At the r2SCAN level, Mg on Ga's site with added H near the interface of Al2O3 on Al0.25Ga0.75N(0001) (3.5 Å inside Al0.25Ga0.75N from interface 1, Al2O3/Al0.25Ga0.75N on the (0001) Ga face) (remark: one site in one model; its depth differs with its charge; not checked against measurements) shows a hydrogen binding energy relative to the interstitial 5.0 Å inside Al0.25Ga0.75N, with the Fermi level at the valence band maximum of Al0.25Ga0.75N (positive if bound) of 1.25 eV, a H binding energy, interstitial reference 5.0 Å into the Al0.25Ga0.75N (positive = bound), EF at the Al0.25Ga0.75N midgap of 1.37 eV and a binding energy of H (positive for bound) referenced to the H interstitial 5.0 Å deep in Al0.25Ga0.75N, EF at the conduction-band minimum of Al0.25Ga0.75N of 0.18 eV.